Calculated properties

PET-OMat-S (machine-learned potential) run on ZrMoP2 [Imm2], (010) surface, 6.8 Å film finished: surface energy σ = 1.68 J m-2
HSE06@PBE run on BAlNP [R3m], (11-20) facet, 4.7 Å slab finished: EA = 4.32 eV
rSCAN run on 4H hexagonal metallic silver, (0001) facet, 16.3 Å slab finished: work function = 4.59 eV [measured: Ag (Fm-3m): work function 4.7 eV (mean of literature values)]
GGA-PBEsol run on MgCdZn2O4 [P3m1] finished: lowest q = 0 optical phonon frequency ν_opt (minus sign if imaginary) = 46.07 cm^-1